DFT results

SrMgRhH6 [F-43m] by the learned potential PET-MAD, at its own relaxed structure and not DFT's => volume, as a learned potential alone relaxes it 10.49 Å³ per atom, formation energy, as a learned potential alone relaxes it -0.467 eV per atom, energy above rivals, as a learned potential alone relaxes it 44 meV per atom